Calculated properties

adsorbed Cl monomer on clean θ-TaN(0001) (Ta-terminated) by rev-vdW-DF2 (remark: not checked against measurements) => E_ads (vs. isolated atom, negative = bound) -5.072 eV
lone Pt adatom on biaxially stretched single-layer WS2 (3% tensile strain) by HSE06+D3(BJ)//r2SCAN+rVV10 (remark: the same calculation in r2SCAN+rVV10 missed its lab check on metal adatoms) => E_ads (vs. isolated atom, negative = bound) -2.917 eV
single O atom adsorbed on Pt(100) by r2SCAN+rVV10 (remark: not checked against measurements) => E_ads (vs. isolated atom, negative = bound) -4.268 eV
lone Al adatom on biaxially stretched single-layer MoS2 (3% tensile strain) by rev-vdW-DF2 (remark: the same calculation in r2SCAN+rVV10 missed its lab check on metal adatoms) => E_ads (vs. isolated atom, negative = bound) -1.906 eV
Re/1T-HfS2 monolayer (single adatom) by r2SCAN+rVV10 (remark: this method missed its lab check on metal adatoms; may depend on the cell and k-mesh) => E_ads (vs. isolated atom, negative = bound) -3.832 eV
a single Ni adatom on Cu(100) under 1.5% of biaxial tension by RPBE (remark: the same calculation in r2SCAN+rVV10 missed its lab check on metal adatoms) => E_ads (vs. isolated atom, negative = bound) -2.984 eV
single Mg atom adsorbed on Pd(100) by DFT-PBEsol (remark: the same calculation in r2SCAN+rVV10 missed its lab check on metal adatoms) => E_ads (vs. isolated atom, negative = bound) -3.363 eV
a single Co adatom on Ta(110) under 3% of biaxial compression by r2SCAN+rVV10 (remark: this method missed its lab check on metal adatoms; functionals disagree on its spin) => E_ads (vs. isolated atom, negative = bound) -4.688 eV